DFT results

PBE+D3(BJ) predicts that In2SeS (Pm) (-3% uniaxial strain along [100], other dimensions held) (remark: doubtful) has a static dielectric constant of 10.5.
GFN1-xTB (tight binding) gives BN (F-43m) (at 6 GPa) a hole mass (harmonic mean over directions) of 0.741 m_e.
DFT-LDA predicts that PdAuAgIn (F-43m) (-0.75% biaxial strain in the (111) plane) has a lattice constant a of 6.403 Å, a density of 13.31 g/cm³, a mean distance to the nearest neighbour of 2.763 Å, a shortest distance from Ag to its first shell of neighbours of 2.763 Å, a longest distance from Ag to its first shell of neighbours of 2.801 Å and a strain normal to the (111) plane of 0.674 %.
MACE-MPA-0 (machine-learned potential) predicts that GaAlB2N4 (Cm) (+3% uniaxial strain along [001]) has a volume of 8.5 Å³ per atom.
r2SCAN meta-GGA predicts that TiNbCo6 (P4/mmm) has a density of states within about 0.2 eV of the Fermi level of 0.798 states/eV per atom.
HSE06@PBE predicts that cubic pyrochlore Ca2Nb2O7 has a computed band gap of 3.70 eV. In experiments on Ca2Nb2O7 (phase not stated), the band gap is 4.3 eV (powder).
DFT (PBEsol) gives InAlTe2 (R-3m) (+1.2% uniaxial strain along [11-20]) a volume of 28.0 Å³ per atom.
DFT (PBE) gives alpha-CuInSe2 (+4.5% uniaxial strain along [110]) (remark: doubtful: the gap is so narrow that the bands may be crossed or inverted) a computed smallest direct gap of 0.045 eV. When unstrained CuInSe2 (chalcopyrite, I-42d) is measured, the band gap is 1.04 eV.
DFT (PBEsol) predicts that ScYAl2O6 (Imm2) has an electron effective mass of 1.40 electron masses.
DFT (PBEsol) gives Mo4AlSe8 (F-43m) (started as F-43m) a magnetic moment of 0.07 μB per atom.
PBE+D3(BJ) predicts that SrZrC2I2 (Cm) has a density of states within about 0.2 eV of the Fermi level of 0.352 states/eV per atom.
DFT-LDA gives α-Zr a density of states within about 0.2 eV of the Fermi level of 1.057 states/eV per atom.